Computed values

When Ti2RhPt (P4/mmm, tetragonal) is calculated with r2SCAN meta-GGA, the interband ε2 (0.5 eV) is 30, the interband ε2 (0.75 eV) is 19, the interband ε2 (1 eV) is 25, the interband ε2 (1.25 eV) is 33, the interband ε2 (1.5 eV) is 37 and the interband ε2 (2 eV) is 22.
We ran r2SCAN+U on Sr3Fe2ZrO9 (P-3m1, trigonal) and found that its net moment is 0.5 μB per atom.
We ran r2SCAN meta-GGA on RbNaGeO3 (Pna2_1, orthorhombic) and found that its r2SCAN gap without the coupling is 3.95 eV.
We ran r2SCAN+rVV10 on AgSb6Te10 (R-3m) and found that its resistivity times mean free path along worst axis is 209 ×10⁻¹⁶ Ω m².
We ran r2SCAN meta-GGA on Ta2Ni3Si (R-3m, rhombohedral) and found that its electrons per atom (filled shells, Ta 5d) is 4.1, its band centre from the Fermi level (filled shells, Ta 5d) is -2.55 eV, its electrons per atom (filled shells, Ni 3d) is 8.7, its band centre from the Fermi level (filled shells, Ni 3d) is -2.59 eV, its electrons per atom (filled shells, Si 3p) is 3.1 and its band centre from the Fermi level (filled shells, Si 3p) is -4.65 eV.
When Sc3Mg2Al (P4/mmm, tetragonal) is calculated with r2SCAN meta-GGA, the calculated band gap is 0.0 eV.
We ran r2SCAN meta-GGA on rubidium neodymium tetraphosphate (P2_1/c, monoclinic) (remark: 4f levels left out) and found that its energy above hull is 0.0 meV/atom and its density is 3.58 g/cm³.
When Gd2CuPo2O6(SO4)2 (P-1, triclinic) is calculated with r2SCAN+U, the electrons per atom (filled shells, Po 6p) is 1.8, the band centre from the valence band top (filled shells, Po 6p) is -4.21 eV, the electrons per atom (filled shells, S 3p) is 1.2, the band centre from the valence band top (filled shells, S 3p) is -7.04 eV, the electrons per atom (filled shells, O 2p) is 4.9 and the band centre from the valence band top (filled shells, O 2p) is -3.12 eV.
When Y4ScIn5 (P4/mmm) is calculated with r2SCAN meta-GGA, the energy of formation is -0.6 eV per atom.
When TlGeSbO6 (P-31c) is calculated with r2SCAN meta-GGA, the hole mass (in the ab plane) is 16 m_e and the hole mass (along c) is 1.8 m_e.
When C9H6Br2Cl2N4O2 (P-1, triclinic) is calculated with r2SCAN+rVV10, the distance to the next valence band is 0.01 eV.
When TlAg3HfS4 (P-43m, cubic) is calculated with r2SCAN+SOC, the valence split off energy is 0.073 eV, the valence spin splitting is 0.00 meV, the conduction spin splitting is 28 meV and the conduction spin splitting coefficient α is 0.38 eV Å.